| Compound | System | Theory | Remark | Result |
|---|---|---|---|---|
| amorphous In-Ga-Zn-O (In:Ga:Zn = 1:4:1) | Ga atom (bonded to 5 O; 2.55 Å from the defect) at interstitial H (charge +1; as a hydroxyl; nearest metals Zn at 2.5 Å, Ga at 2.5 Å, Ga at 2.6 Å, Zn at 2.6 Å and Ga at 2.7 Å) | LAK on r²SCAN geometries | such values missed their lab check; a learned potential made the glass | ⁷¹Ga QCC (C_Q) -14.8 MHz |
| indium gallium oxide (amorphous, 1 In per 5 Ga) | Ga atom (bonded to 5 O; to 4 O without the defect; 3.93 Å from the defect) at an O vacancy (charge +2; the missing O was bonded to 3 Ga; nearest metals Ga at 1.8 Å, Ga at 1.9 Å, Ga at 3.3 Å, Ga at 3.5 Å and Ga at 3.6 Å) | r²SCAN | such values missed their lab check; a learned potential made the glass; includes a lasting rearrangement of the glass | ⁷¹Ga QCC (C_Q) 21.6 MHz; asymmetry ηQ of the quadrupole coupling tensor 0.52 |
| indium gallium oxide (amorphous, 1 In per 2 Ga) | Ga atom (bonded to 5 O; 3.30 Å from the defect) at an O vacancy (charge +2; the missing O was bonded to 3 Ga; nearest metals Ga at 2.1 Å, Ga at 2.4 Å, Ga at 2.5 Å, In at 3.2 Å and Ga at 3.3 Å) | LAK on r²SCAN geometries | such values missed their lab check; a learned potential made the glass | ⁷¹Ga QCC (C_Q) 15.6 MHz |
| gallium zinc oxide (amorphous, 5 Ga per 1 Zn) | Ga atom (bonded to 4 O; 2.84 Å from the defect) at interstitial H (charge +1; as a hydroxyl; nearest metals Ga at 2.3 Å, Zn at 2.3 Å, Ga at 2.6 Å, Ga at 2.7 Å and Ga at 2.8 Å) | HSE06 on r²SCAN geometries | such values missed their lab check; a learned potential made the glass; includes a lasting rearrangement of the glass | ⁷¹Ga QCC (C_Q) 22.3 MHz |
| gallium zinc oxide (amorphous, 2 Ga per 1 Zn) | Ga atom (bonded to 5 O; to 4 O without the defect; 2.43 Å from the defect) at interstitial H (charge -1; as a hydroxyl; nearest metals Ga at 2.4 Å, Zn at 2.7 Å, Ga at 2.8 Å, Ga at 3.0 Å and Ga at 3.0 Å) | r²SCAN | such values missed their lab check; a learned potential made the glass; metals trap two of the electrons | ⁷¹Ga QCC (C_Q) 15.3 MHz; asymmetry ηQ of the quadrupole coupling tensor 0.71 |